DFT results

Task: estimate the r2SCAN+D4 result for Cs2RbKI4 (space group Cmmm).
Answer: CBM effective mass 0.36 m_e

Q: What does r²SCAN give for In2GaP3 (space group I-4m2, no. 119) ((001) in-plane biaxial strain of -1.5%)?
A: The lowest Γ-point phonon frequency excluding acoustic modes (imaginary reported as negative) is 66.44 cm-1, the directionally averaged lattice thermal conductivity κ_L at 300 K is 43.22 W/(m K), the basal-plane (⊥ c) lattice thermal conductivity at T = 300 K is 47.26 W/(m K) and the directionally averaged lattice thermal conductivity at 300 K without isotope scattering is 44.35 W/(m K).

Task: estimate the PET-OMat-S+D3(BJ) (machine-learned potential) result for ordered LuI0.5Cl0.5Br2 (space group P1, no. 1).
Answer: K_0 12 GPa

Task: estimate the r²SCAN result for Mg2BiN3 (space group Cmc21, no. 36) (remark: doubtful: two programs disagree under PBEsol).
Answer: ΔE_f -0.20 eV per atom

Q: What does r2SCAN+SOC give for MnGaGe (space group P4/nmm, no. 129)?
A: The density of electronic states g(E) within roughly 0.2 eV on either side of the Fermi level is 0.503 states/eV per atom, the maximum site-projected spin moment is 3.284 μB and the maximum absolute site-resolved orbital moment m_orb is 0.014 μB.
When MnGaGe (P4/nmm) is measured, the ordered moment is 1.66 μB (Cu2Sb type, for Mn, M(I) site).

Task: estimate the HSE result for CaYCuSi (space group F-43m).
Answer: density of electronic states g(E) within roughly 0.2 eV on either side of the Fermi level 0.356 states/eV per atom, mean magnitude of the group velocity on the Fermi surface 5.260 10⁵ m/s, arithmetic mean of the Voigt and Reuss shear moduli 40.68 GPa, Young's modulus (Voigt–Reuss–Hill average) 100.2 GPa, C11 108.7 GPa and C12 38.93 GPa

Q: What does r2SCAN+rVV10 give for Pb5SnTe6 (space group C2/m, no. 12) (remark: doubtful)?
A: The CBM effective mass is 0.14 m_e.

Task: estimate the N12 result for Ba2H2BrCl3 (space group Pm, no. 6) (remark: doubtful).
Answer: CBM effective mass 0.69 m_e

Q: What does HISS give for YPd6Sb (space group P4/mmm, no. 123)?
A: The calculated E_g is 0.00 eV.

Task: estimate the MS-PBEl result for Zr3NbN2 (space group Amm2).
Answer: density of electronic states g(E) within roughly 0.2 eV on either side of the Fermi level 0.416 states/eV per atom

Task: estimate the GGA-PBEsol result for nickel monosilicide (NiSi) (space group C2/m, no. 12).
Answer: average nearest-neighbor distance at the 4-coordinate Ni site 2.290 Å

Task: estimate the GGA-PBEsol result for YHfPt4Zn2 (space group P-6m2, no. 187).
Answer: calculated E_g 0.00 eV